Calculated properties

EuMn2O5 (Pbam) by HSE06 → calculated direct band gap 2.19 eV
C7H6N2O5 (Cc, #9) by r²SCAN+rVV10 → calculated direct band gap 2.74 eV
BiO6Y3 (R-3, #148) by GW (G0W0@r²SCAN) → calculated direct band gap 4.40 eV, renormalisation factor Z at the valence-band maximum 0.78, quasiparticle weight at the conduction band minimum 0.82, calculated Eg (with SOC) 3.98 eV, calculated lowest direct bandgap including spin-orbit interaction 3.98 eV
Cs3MnBr5 (I4/mcm) by HSE06 → calculated direct band gap 4.94 eV